First-principles data

## NaAlS2 (space group C2/c)
DFT (LDA) results
remark: doubtful: it relaxed to a cell whose proportions differ from the given one's by over 8%
average volume per atom: 20 A^3/atom

## MgZrAuZn (space group F$\bar{4}$3m, no. 216)
PET-OMat-S (machine-learned potential) results
polycrystalline longitudinal elastic wave velocity v$_l$: 4.250 km/s
aggregate shear-wave velocity V$_S$: 2.205 km/s
Debye temperature from elastic constants: 278.1 K

## Au$_4$Al (space group Cmmm, no. 65)
DFT-HSE06 results
DOS near E$_F$ (about ±0.2 eV): 0.245 states/eV per atom

## NaLi2AsBr6 (space group R-3)
PBEsol+D3(BJ) results
computed smallest direct gap: 3.072 eV

## MgHg$_2$Pb$_2$S$_5$ (space group Imm2, no. 44)
PET-OMAD-S (machine-learned potential) results
ΔE$_f$: -0.5 eV/atom

## Re$_3$N (space group P$\bar{6}$m2, no. 187)
optB88-vdW results
ΔE$_f$: -0.2 eV/atom

## NaLi$_2$Se$_8$S (space group Imm2, no. 44)
DFT-r2SCAN results
ΔE$_f$: -0.4 eV/atom

## RbLiZnF$_6$ (space group P312, no. 149)
r²SCAN+SOC results
average volume per atom: 15 A^3/atom

## TaV$_2$Ru$_3$Co$_3$Pt$_3$ (space group P$\bar{1}$, no. 2)
DFT-PBEsol results
average volume per atom: 13 A^3/atom

## MgYZn$_2$Pb (space group I$\bar{4}$m2, no. 119)
DFT-r2SCAN results
lattice constant a: 4.293 Å
length of lattice vector c: 11.69 Å
density ρ: 6.951 g cm⁻³
⟨d$_{NN}$⟩: 2.691 Å

## GaAlBAs$_3$ (space group P3m1, no. 156), +3% biaxial strain in the (0001) plane, other dimensions held
LC-ωPBE results
computed band gap: 5.4 eV

## TlSbF$_6$ (space group R$\bar{3}$m, no. 166), +4.5% shear strain between [1-100] and [11-20]
PET-OMat-S (machine-learned potential) results
ΔE vs. the undeformed cell: -0.547 meV per atom
shear component of the stress tensor: 0.195 GPa

## Ti$_2$InSi (space group P4/mmm, no. 123)
HSEsol results
computed band gap: 0.0 eV

## SrMgO$_2$ (space group P4/nmm, no. 129)
MACE-MPA-0 (machine-learned potential) results
average volume per atom: 14 A^3/atom

## NaInH4 (space group Cmcm)
DFT-r2SCAN results
electron effective mass m*: 0.62 m_e

## TiIr (space group Cmcm)
DFT-PBEsol results
aggregate shear-wave velocity V$_S$: 2.525 km/s
Debye temperature from elastic constants: 345.6 K